First-principles data

zinc-blende AlP in F-43m, Y on Al's site, neutral
functional: DFT-PBEsol
remark: from a small supercell, whose images affect the defect strongly
Y–P distance to the 4 nearest P neighbors: 2.63 Å
force constant k of the Y–P stretch (4 nearest P atoms): 7.4 eV/Å²